Simulation summary

DFT (r2SCAN) run on Ge (germanium) (Fd-3m), cleavage along a (111) plane decorated with H interstitials, Γ_H = 3.58 nm⁻² (1 per 2 primitive 2D cells), cell charge q = 0, cut between atomic planes spaced by 2.46 Å, post-cleavage state with H on the geometry-optimized surface (remark: on a k-mesh that may miss the band edges) finished: calculated slab band gap including surface states = 0.00 eV
DFT (r2SCAN) run on clean Si(100)-p(2×2) buckled-dimer surface after addition of 6.8 F atoms per nm², recoil ejection of F from the surface, topmost F, bonded to 1 surface Si atom, initial velocity along the outward normal, 1.18 nm² supercell, T = 0 K (remark: on a coarse k-mesh that may miss the band edges) finished: calculated pre-kick E_gap of the slab = 1.44 eV